DFT results

cubic LuH2 ((001) plane strained biaxially by +2.25%) was studied in vdW-DF-cx, where its N(E) within ~0.2 eV of EF equals 0.196 states/eV per atom, its mean carrier speed at the Fermi energy equals 7.137 10⁵ m/s, its strain energy equals 5.187 meV per atom and its mean in-plane stress σ∥ (positive = tensile) equals 3.510 GPa. CsHgBr3 [Pm-3m] (on the lattice of CsCdBr3) was studied in PBE+D3(BJ) (remark: doubtful), where its N(E) within ~0.2 eV of EF equals 0.142 states/eV per atom.